First-principles data

baddeleyite (zirconium(IV) oxide), Fe incorporated on the Zr sublattice (Fe_Zr), charge 0, spin 2, about C1 symmetry, nucleus: Zr with 7 O at 2.04 to 2.27 Å, 3.15 Å from the atom with the most spin by HSE06 hybrid DFT (remark: hardly checked against measurements for such a metal; the ground state is unsure; the isotropic part is numerically unsure by about 3 MHz; the isotropic part lacks core polarization) → ⁹¹Zr principal hyperfine coupling constant of smallest magnitude -2.70 MHz, intermediate-magnitude principal value of the ⁹¹Zr hyperfine tensor -3.45 MHz, A(⁹¹Zr) principal value (largest in magnitude) -5.05 MHz